First-principles data

crystal, symmetry, case, method, remark, ΔE_sub [eV]
PdCo2NiGe2, "P3m1, no. 156", "Ni-site Pt, sublattice concentration 1/6", r2SCAN, "doubtful: the cells may differ in a second way, such as a distortion that only some of them made, so their differences needn't come from the stated change", -0.9
WV2O6, P42/mnm, "Cr substituting for W, 1 in 4", rMS-RPBEl, doubtful: it includes the strain energy of another functional's geometry, -0.3
Sc4Hf3ZrN8, "R-3m, no. 166", "N-site C (next to 2 Hf, 3 Sc and 1 Zr), sublattice concentration 1/16", SOGGA, doubtful: it includes the strain energy of another functional's geometry, 2.3
Ti2InN, "P6_3/mmc, no. 194", "In-site Sn, sublattice concentration 1/8", PBEsol, -, -0.1
tetragonal Cu2CdGeSe4, -, "Cu-site Mg, sublattice concentration 1/8", PBEsol, -, -1.2
ScGe2, "C2/c, no. 15", "Sc-site Hf, sublattice concentration 1/10", SevenNet-0 (machine-learned potential), -, 0.3
LaIr, "P6_3/mmc, no. 194", "La-site Sr, sublattice concentration 1/16", r2SCAN, -, 1.5
Y3SeS2, P-3m1, "La substituting for Y (next to 6 S), 1 in 12", OFR2, doubtful: it includes the strain energy of another functional's geometry, -0.3
AuAlS2, "Ibam, no. 72", "Al-site Hg, sublattice concentration 1/8", PET-OMat-S+D3(BJ) (machine-learned potential), -, 3.0
Hf2CoGe2, Cmmm, "Ni substituting for Co, 1 in 6", PBEsol, -, -0.1
Ca3Au4Sn, R-3m, "In substituting for Au (14-fold site), 1 in 16", PBEsol, -, 0.6
FeAl3Si2, I4cm, "Mn substituting for Fe, 1 in 4", MS1, -, 0.4
Mo4SSe2Te5, Cm, "As substituting for Se (site 2 of 2), 1 in 4", rVV10, -, 1.1
Ag2HgSiSSe3, "Cm, no. 8", "S-site As, sublattice concentration 1/4", r2SCAN+D3(BJ), -, 1.6
Y5Zn2Bi, "I4/mcm, no. 140", "Y-site Zr (14-fold site), sublattice concentration 1/20", optPBE-vdW, doubtful: it includes the strain energy of another functional's geometry, 0.7
HfZr3N2, Amm2, "C substituting for N (next to 1 Hf and 5 Zr), 1 in 8", HSE06, -, 1.8
tetragonal BaTiO3, P4mm, "Lu substituting for Ba, 1 in 8", WC, doubtful: it includes the strain energy of another functional's geometry, 0.1
Y5AuSe4, I4/m, "La substituting for Y (next to 2 Au and 4 Se), 1 in 20", r2SCAN, -, -0.1
MoRuCoSi3, "R3m, no. 160", "Mo-site Mn (4-fold site), sublattice concentration 1/6", MACE-MPA-0 (machine-learned potential), -, -0.5
W2MoReS8, "Imm2, no. 44", "W-site Bi, sublattice concentration 1/4", r2SCAN, doubtful: it includes the strain energy of another functional's geometry, 6.0
SrRu2GeAs, "I4mm, no. 107", "Ru-site Fe, sublattice concentration 1/10", r2SCAN+rVV10, -, 1.2
HgGa2Po4, "I-42m, no. 121", "Ga-site Al, sublattice concentration 1/10", PET-MAD-S 1.6 (machine-learned potential), -, -0.2
CaV2O6, "C2/m, no. 12", "O-site Se (site 1 of 3), sublattice concentration 1/36", SOGGA, -, 3.3
D019 Ti3Sn, "P6_3/mmc, no. 194", "Sn-site In, sublattice concentration 1/6", vdW-DF2, -, 0.4